| Crystal | Space group | System | Functional | Remark | Result |
|---|---|---|---|---|---|
| HfO$_{2}$ | Pca2$_{1}$, no. 29 | Zr$_{Hf}$–H$_{i}$, charge -1, C1 symmetry, atom: the defect's H, with 2 Hf, 1 Zr and 5 O as neighbours | DFT-r2SCAN | - | Einstein frequency along the stiffest axis (all other atoms fixed) 1557 cm⁻¹; Einstein wavenumber along the intermediate principal axis (all other atoms fixed) 1326 cm⁻¹; lowest vibrational wavenumber from the single-atom partial Hessian (all other atoms frozen) 1063 cm⁻¹ |
| reaction Pt(CH3)3(Cp)* → Pt(CH3)2(Cp)* + CH3* on Si-terminated PtSi(011) (axes b < a < c) precovered with 15.8 Si per nm² | - | A = 1.58 nm² | r2SCAN+rVV10//rev-vdW-DF2 | the same calculation in rev-vdW-DF2 missed its lab check on clean surfaces' barriers; the surface itself rearranges; the search may have missed a lower arrangement of the layer | E$_{TS}$ − E$_{IS}$, with the adsorbed reactant as initial state 0.87 eV; transition-state level on the energy profile, with the gas-phase reactant as zero 0.20 eV |
| zinc-blende GaAs | F$\bar{4}$3m, no. 216 | W$_{i}$ center, charge +1, spin 1/2, about C3v symmetry, nucleus: Ga with 4 As at 2.40 to 2.59 Å and 1 W at 2.58 Å, 2.58 Å from the atom with the most spin, mean of 3 alike | r2SCAN on HSE06 geometries | - | atomic spin population (Voronoi partitioning) 0.005 electrons |
| non-crystalline SiO$_{2}$ bearing 4.1 surface OH groups per nm² | - | reaction O-H* + O-PO(OMe)2* → (O)2PO(OMe)* + MeOH (later ligand exchange; following O-H* + PO(OMe)3 → O-PO(OMe)2* + MeOH; the grafted P is bonded to one O of the surface), simulation cell of area 1.45 nm² | HSE06-D3(BJ)//r2SCAN+rVV10 with a ωB97M-V cluster correction | r2SCAN+rVV10 missed its lab check on barriers; one patch of a glass that a learned potential made | reaction barrier 2.51 eV; reverse barrier from the adsorbed products 2.03 eV |
| MoS$_{2}$ | - | recoil event initiated on the molybdenum sublattice, 2H, 6-fold S-coordinated, 150 atoms at 0 K, r2SCAN+rVV10 cell, knock-on direction ~3° off [10$\bar{1}$0], 65° off a bond direction, 1.4 Å miss distance to the Mo atom 2.8 Å downstream, E$_{PKA}$ = 51.4 eV, one trajectory | r2SCAN molecular dynamics | - | final number of molybdenum vacancies (V_Mo) 1; final number of sulfur vacancies (V_S) 0.00; final N$_{int}$ + N$_{off}$-site + N$_{antisite}$ 1; number of atoms relocated to another lattice site of their own species 0.00; final PKA displacement 4.2 Å |
| TiAl₃ | I4/mmm | K substituting for Ti, Δμi ≤ 0 and vacancy E_f ≥ 0 as the only bounds on the rich limits, no limits from other compounds | DFT-r2SCAN | not checked against measurements | solution energy of K under Ti-rich conditions, relative to bulk K 5.54 eV; solution energy of K under Al-rich conditions, relative to bulk K 3.80 eV |
| nitrogen vacancy (V_N) in the vicinity of the HfO$_{2}$/GaN(0001) interface | - | 1.5 Å into the GaN from interface 1 (Ga-face (0001) GaN against HfO$_{2}$), site bonded to 4 Ga | HISS | one site in one model; the defect moves or rebonds away from this site; includes a wider rearrangement of the stack; the same calculation in HSE06 missed its lab check | effective correlation energy U (negative for negative-U behavior), charge state +1 3.50 eV; effective correlation energy U (negative for negative-U behavior), charge state 0 -2.16 eV |
| (Sb, Li) co-doped anatase TiO$_{2}$ (3 Sb_Ti + 1 Li_Ti in 16 f.u.) | - | lowest in energy of the arrangements tried, cell shape and volume relaxed, space group C2 | HSE06 on r2SCAN+rVV10 geometries | not checked against measurements | theoretical bandgap 4.27 eV |
| rocksalt Al$_{0.67}$Sc$_{0.33}$N co-doped with 2.08% Si on the cation sublattice and 2.08% C on the anion sublattice | - | zero stress, one Al$_{31}$Sc$_{16}$SiCN$_{47}$ special quasirandom structure (SQS) | HSE06 on r2SCAN+rVV10 geometries | the same calculation in r2SCAN+rVV10 missed its lab check | total energy relative to the wurtzite structure 135.5 meV per formula unit |
| surface reaction CH$_{3}$CH$_{2}$OH(ads) → CH$_{3}$CH$_{2}$O(ads) + H(ads) on Rh(111) precovered with 1.9 ethylcyclopentadienyl groups per nm² | - | A = 1.57 nm² | RPBE//rev-vdW-DF2 | - | reverse activation energy relative to the separately adsorbed products 1.03 eV |
| gaseous H2SO4 | - | name: sulfuric acid | binary-encounter-Bethe (BEB) theory on G0W0 levels//ωB97X-D3(BJ) | not checked against measurements | energy of the electron-impact ionisation cross-section maximum 98 eV |
| (001) surface of CuCl$_{2}$ | - | reaction Cu* + 2 Cl* + iPrOH(g) → Cu vacancy + CuCl(OiPr)(g) + HCl(g) at a top Cu atom (originally bonded to 4 Cl), cell area 1.67 nm² | r2SCAN+rVV10 | this method missed its lab check on which materials etch; a lower magnetic state may exist | overall reaction energy per removed atom 4.04 eV |
| monoclinic ZrO$_{2}$ | P2$_{1}$/c, no. 14 | Hf$_{Zr}$–N$_{O}$, charge +4, at a 3-fold site of O, C1 symmetry, local vibrational mode: the 2nd highest of 2, an asymmetric O-N-O stretch | DFT-r2SCAN | - | proportion of the vibrational mode's kinetic energy localised on the nitrogen of the defect 0.60; fractional contribution to the kinetic energy of the mode from one oxygen atom located 1.37 Å from the defect nitrogen 0.21; fractional contribution to the kinetic energy of the mode from one oxygen atom located 1.35 Å from the defect nitrogen 0.13 |
| cubic BAs | F-43m | Ti migration by the interstitial mechanism, path: the lowest for long-range travel, charge 0 | DFT-r2SCAN | a doubtful electronic state; not checked against measurements | energy barrier to migration with the cell volume changed hydrostatically by -1.5% 2.991 eV; energy barrier to migration with the cell volume changed hydrostatically by +1.5% 2.797 eV; activation energy for migration in the most favorable orientation, (001) biaxial strain of -2% 3.022 eV; activation energy for migration in the most favorable orientation, (001) biaxial strain of +2% 2.631 eV; E$_{m}$ under [110] uniaxial stress at -1% strain (most favourable orientation) 2.828 eV; E$_{m}$ under [110] uniaxial stress at +1% strain (most favourable orientation) 2.732 eV |
| (01$\bar{1}$2) surface of α-AlF$_{3}$ at its hexacoordinate site | - | reaction Al* + F* + iPrOH(g) → Al(OiPr)* + HF(g) at a top Al atom (originally bonded to 6 F), cell area 1.92 nm² | r2SCAN+rVV10 | not checked against measurements | ligand uptake energy (negative = exothermic) -0.09 eV |
| elementary step Mo(cyclo[C(CH$_{2}$)CHCHCHCHCH])(ads) → Mo(ads) + cyclo[C(CH$_{2}$)CHCHCHCHCH](ads) on the Mo(110) surface | - | - | harmonic transition-state theory on r2SCAN+rVV10//rev-vdW-DF2 | the same calculation in rev-vdW-DF2 missed its lab check on barriers; an adsorbate's ring lies on the surface, and has nearly left its metal | log₁₀ of the forward rate constant k$_{f}$ (s⁻¹) at 200 °C 5.8; log₁₀ of the forward rate constant k$_{f}$ (s⁻¹) at 300 °C 7.0; log₁₀ of the forward rate constant k$_{f}$ (s⁻¹) at 400 °C 7.9 |